Calculated properties

Calculations on Ba2TlPCl2 in P-6m2 (+1.5% biaxial strain in the (0001) plane) with PBEsol yield an average electron effective mass of 0.35 m_0.
Calculations on orthorhombic MgAsF5 in Immm, orthorhombic with PBEsol (remark: doubtful) yield an average electron effective mass of 0.96 m_0.
Calculations on monoclinic LiLu2NbO6 in P21/c, monoclinic (biaxially strained by +1.6% in the (010) plane, cell otherwise fixed) with PBEsol yield an average electron effective mass of 1.31 m_0.
With rev-vdW-DF2, we obtain for orthorhombic bismuth sulfochloride in Pnma, orthorhombic (using the BiSBr cell parameters) an average electron effective mass of 0.48 m_0.
Calculations on monoclinic CsRbO2 in C2, monoclinic (C2 ordering, 62% unlike pairs) with LDA yield an average electron effective mass of 0.88 m_0.
With LMBJ, we obtain for hexagonal Na2SeS in P63mc, hexagonal (+0.8% equibiaxial strain in (10-10)) an average electron effective mass of 0.61 m_0.
With rVV10, we obtain for monoclinic Nb2Sn3S10 in C2/m, monoclinic (+4.5% shear, axes [010] and [100]) an average electron effective mass of 1.52 m_0.
With r²SCAN, we obtain for orthorhombic CdZnTe2 in Pna21, orthorhombic ([001] axis strained uniaxially by -1.2%) an average electron effective mass of 0.10 m_0.
Calculations on orthorhombic IrAsTe in Pca21, orthorhombic ([010] axis strained uniaxially by -2.25%) with WC yield an average electron effective mass of 0.64 m_0.
With mBJ, we obtain for zinc-blende CdS in F-43m an average electron effective mass of 0.25 m_0. Measurements on CdS (phase not stated) find an electron mass of 0.21 m_e (weighted average over directions).
Calculations on trigonal CdBe7S5Se3 in P3m1, trigonal with PBEsol yield an average electron effective mass of 0.50 m_0.
With PBEsol, we obtain for β-silicon nitride (under uniaxial strain of -2.4% in the [0001] direction, other dimensions fixed) (remark: doubtful) an average electron effective mass of 0.68 m_0. As measured, Si3N4 (amorphous) has an electron mass of 0.5 m_e (film, approximate value).